the aqueous conversion of [RuO2(H2O)4]²⁺ (octahedral, triplet) to [RuO2(H2O)4]²⁺ (octahedral, singlet)
functional: ωB97M-V/SMD//B3LYP-D4 with no outer waters
remark: not checked against measurements
standard Gibbs energy change at 25 °C: 23.8 kJ/mol

amorphous In-Ga oxide (In:Ga = 1:1), O atom (bonded to 3 In and 1 Ga; 3.60 Å from the defect) at interstitial H (charge +1; as a hydroxyl; nearest metals In at 2.6 Å, In at 2.7 Å, In at 2.7 Å, In at 3.0 Å and Ga at 3.0 Å)
functional: HSE06 on r²SCAN geometries
remark: such values missed their lab check; a learned potential made the glass; includes a lasting rearrangement of the glass
quadrupole coupling C_Q of ¹⁷O: -3.39 MHz

substitutional Mg on the Ru site in amorphous Ru₅₀Ta₅₀, mean over sites
functional: RPBE on r²SCAN geometries
remark: the same calculation in r2SCAN missed its lab check; a learned potential made the glass; only 1 site gave a value; sites were chosen for an easy hop of the host's atom
activation energy of the vacancy hop relative to Ru's own (barrier difference less binding): -0.62 eV

non-crystalline Ga-Zn oxide of metal composition Ga:Zn = 1:2, Ga atom (neighbours O at 1.85, 1.86 and 1.90 Å; nearest metal Zn at 2.85 Å; 3.9 Å from the defect) with the most spin in its sphere at an O vacancy holding one H (charge 0; as H on metal; the missing O was bonded to 4 Zn; nearest metals Zn at 1.7 Å, Zn at 2.0 Å, Zn at 2.3 Å, Zn at 2.7 Å and Zn at 3.2 Å)
functional: LAK on r²SCAN geometries
remark: not checked against measurements; a learned potential made the glass; it may ionize in a larger cell; the isotropic part lacks core polarization; this form is never the stable one in HSE06
isotropic ⁶⁹Ga hyperfine coupling: 2907 MHz
principal ⁶⁹Ga hyperfine value (smallest in size): 2827 MHz
principal ⁶⁹Ga hyperfine value (middle in size): 2829 MHz
principal ⁶⁹Ga hyperfine value (largest in size): 3066 MHz

Cu (Fm-3m), step along [011] on the (100) surface, unreconstructed, one layer high, from the vicinal (11 -1 1) surface with terraces 13.9 Å wide
functional: RPBE on rescaled PBEsol geometries
remark: such dipoles came out smaller than the few measured ones
step dipole moment per period (positive if it lowers the work function): 0.032 D

gas-phase reaction Ir(acac)(CO)2 → Ir(CO)2 + acac, acac: acetylacetonato
functional: a collision-limit estimate on ωB97M(2)//PBE0-D3(BJ)
remark: not checked against measurements; spin-orbit coupling is treated only roughly
log10 of an upper bound on the high-pressure rate constant in s⁻¹ (200 °C): -29.7
log10 of an upper bound on the high-pressure rate constant in s⁻¹ (300 °C): -20.9
log10 of an upper bound on the high-pressure rate constant in s⁻¹ (400 °C): -14.8

adsorbate-free Co(0001), C atom (in C7H10Pt; bonded to 3 H and C) of reacted Pt(MeCp)Me3 (split into C7H10Pt (on Co) and 2 × CH3 (on Co)), coverage 1.19 per nm²
functional: PBEsol ΔSCF on r²SCAN+rVV10 geometries
remark: its lab check passed, but had no case like this; other products may be lower; the hole is probably overscreened in this small cell; a charge-transfer final state, so the main line may lie higher
core-level C 1s binding energy (from the Fermi level, calibrated to one measured line): 285.18 eV

Langmuir–Hinshelwood step Ti(C₂H₅)I₃* + H* → TiI₃* + C₂H₆* on the Al-terminated (110) face of γ-TiAl
functional: r²SCAN+rVV10//rev-vdW-DF2
remark: the same calculation in rev-vdW-DF2 missed its lab check; a much lower path may exist; the slab's lower magnetic state isn't used
activation barrier from the separately adsorbed reactants: 1.49 eV